Calculated properties

r2SCAN run on LaMn2SiN (Cmcm, #63), +1.5% [100] uniaxial strain finished: longest N bond length in the first coordination shell = 1.920 angstrom, average lateral strain = -0.397 %
HSE06 run on CN (Pnnm), at 8 GPa finished: longest N bond length in the first coordination shell = 1.458 angstrom, volume strain ε_V = -2.081 %